Within r2SCAN+rVV10, the reaction Si-O + H2 → Si-H + H-O of one molecule with one Si-O bond in amorphous La2Si2O7 (at one 1.61 Å bond picked as typical, with the attacked Si bonded to 4 O, and the leaving O to 1 Si and 2 La at angles of 95° and 139° to the bond, at the transition state) (remark: a learned potential made the glass; other bonds change too; the attacked bond doesn't fully break) is found to have a Bader charge of the attacked Si of 3.17 e, a Bader charge of the leaving O of -1.49 e, a Bader charge of the molecule's attacking H of -0.61 e and a Bader charge of the transferred H of 0.61 e.

Within r2SCAN+rVV10, the reaction Si-H + HBr → Si-Br + H2 of one molecule with one Si-H bond in a-SiCN:H with 21 at.% H (modeled as Si₄₆N₃₂C₂₆H₂₈) (at one 1.49 Å bond picked for a low transition state, with the attacked Si bonded to 1 H and 3 C, and the leaving H to 1 Si, with the molecule beside it, before it reacts) (remark: the glass is a bond-switching model) is found to have a Bader charge of the attacked Si of 2.72 e, a Bader charge of the leaving H of -0.62 e, a Bader charge of the molecule's Br of -0.31 e and a Bader charge of the transferred H of 0.22 e.

The reaction Si-O + HCl → Si-Cl + H-O of one molecule with one Si-O bond in BPSG with an atomic ratio B:P:Si = 3:2:14 (modeled as Si₂₈B₆P₄O₇₅) (initial state with the molecule next to one 1.62 Å bond chosen for a low-lying TS, where the attacked Si has 4 O neighbors and the leaving O has 2 Si, at 137° to that bond) was studied in r2SCAN+rVV10 (remark: the glass is a bond-switching model), where its Bader charge of the attacked Si equals 3.27 e, its Bader charge of the leaving O equals -1.63 e, its Bader charge of the molecule's Cl equals -0.44 e and its Bader charge of the transferred H equals 0.41 e.

The reaction Si-O + H2S → Si-SH + H-O of one molecule with one Si-O bond in Si₂₇C₁₈O₄₅H₅₄ model of porous organosilicate glass (SiCOH) with two methyls for every three silicon atoms (at the top of the reaction barrier for one typical 1.61 Å bond, first shell of attacked Si: 4 O, of departing O: 2 Si, starting angle at O 149°) was studied in r2SCAN+rVV10 (remark: the glass is a bond-switching model), where its Bader charge of the attacked Si equals 3.14 e, its Bader charge of the leaving O equals -1.54 e, its Bader charge of the molecule's S equals -0.48 e and its Bader charge of the transferred H equals 0.55 e.

The reaction Si-Si + H2S → Si-SH + H-Si of one molecule with one Si-Si bond in a-Si:H supercell of composition H₁₂Si₁₀₈ (hydrogen atomic fraction 10%) (at one 2.35 Å bond picked for a low transition state, with the attacked Si bonded to 4 Si, and the leaving Si to 4 Si at angles of 99°, 104° and 119° to the bond, with the molecule beside it, before it reacts) was studied in r2SCAN+rVV10 (remark: a learned potential made the glass), where its Bader charge of the attacked Si equals 0.03 e, its Bader charge of the leaving Si equals 0.07 e, its Bader charge of the molecule's S equals -0.07 e and its Bader charge of the transferred H equals 0.04 e.

The reaction Si-OH + H2S → Si-SH + H2O of one molecule with one Si-OH bond in non-crystalline SiO₂ with 1 mol of OH per 6 mol of Si (simulation cell Si₃₆O₇₅H₆) (at one 1.61 Å bond picked as typical, with the attacked Si bonded to 4 O, and the leaving O to 1 H and 1 Si at an angle of 117° to the bond, at the transition state) was studied in r2SCAN+rVV10 (remark: the glass is a bond-switching model; the highest of 2 saddles; a higher saddle may lie on the way), where its Bader charge of the attacked Si equals 3.12 e, its Bader charge of the leaving O equals -1.29 e, its Bader charge of the molecule's S equals -0.55 e and its Bader charge of the transferred H equals 0.62 e.

The reaction Si-CH3 + CH3OH → Si-OCH3 + CH4 of one molecule with one Si-CH3 bond in a-SiC:H with 42 at.% H (modeled as Si₄₀C₄₄H₆₀) (at one 1.87 Å bond picked for a low transition state, with the attacked Si bonded to 1 H and 3 C, and the leaving C to 3 H and 1 Si at angles of 107°, 112° and 114° to the bond, before the molecule comes) was studied in r2SCAN+rVV10 (remark: the glass is a bond-switching model), where its Bader charge of the attacked Si equals 2.70 e and its Bader charge of the leaving C equals -0.74 e.

Within r2SCAN+rVV10, the reaction Si-C + H2S → Si-SH + H-C of one molecule with one Si-C bond in organosilicate glass (SiCOH) with CH2 as a quarter of its bridges (modelled as Si32C16O48H32) (at one 1.9 Å bond picked for a low product, with the attacked Si bonded to 1 O and 3 C, and the leaving C to 2 H and 2 Si at angles of 108°, 109° and 117° to the bond, before the molecule comes) (remark: the glass is a bond-switching model) is found to have a Bader charge of the attacked Si of 2.91 e and a Bader charge of the leaving C of -1.39 e.

The reaction Si-C + CH3OH → Si-OCH3 + H-C of one molecule with one Si-C bond in hydrogen-free silicon oxycarbide glass with 9 atomic percent carbon (simulated as Si₄₂C₁₀O₆₄) (at one 1.97 Å bond picked for a low product, with the attacked Si bonded to 3 O and 1 C, and the leaving C to 4 Si at angles of 100°, 110° and 111° to the bond, with the molecule beside it, before it reacts) was studied in r2SCAN+rVV10 (remark: the glass is a bond-switching model; other bonds change too), where its Bader charge of the attacked Si equals 3.12 e, its Bader charge of the leaving C equals -2.71 e, its Bader charge of the molecule's O equals -1.20 e and its Bader charge of the transferred H equals 0.63 e.